Simulation summary

ScSbTe3 (Pnma), at 600 K by r²SCAN+rVV10 -> median mean free path of heat-carrying phonons 6.2 nm, median group velocity v_g of the heat carriers 1.3 km s⁻¹, median heat-carrier lifetime 5.3 ps